First-principles data

Task: estimate the DFT-PBE result for orthorhombic ordered Ge0.5Si0.5O2 [Fmmm] (at 16 GPa).
Answer: electron effective mass m* 0.60 mₑ

Q: What does DFT-PBE give for antiperovskite Fe3RhN [Pm-3m] (+0.5% biaxial strain in the (001) plane)?
A: The calculated density is 8.244 g/cm3, the mean nearest-neighbour distance is 2.084 Å, the distance from iron to the closest atom in its first coordination shell is 1.916 Å, the distance from Fe to its farthest first-shell neighbor is 1.933 Å and the strain perpendicular to the (001) plane is -0.396 %.